{"compound": "Cs5KAsI3", "space_group": "P2_1/m, #11", "method": "DFT-r2SCAN", "theoretical density [g cm⁻³]": 3.54, "energy above the convex hull of competing phases [meV atom⁻¹]": 24, "cohesive energy Ec [eV per atom]": 2.31}
{"compound": "Ru4C", "space_group": "P2/m, #10", "method": "DFT-r2SCAN", "theoretical density [g cm⁻³]": 11.03, "energy above the convex hull of competing phases [meV atom⁻¹]": 80, "cohesive energy Ec [eV per atom]": 6.48, "electronic density of states at the Fermi level N(EF) [per eV per atom]": 0.63}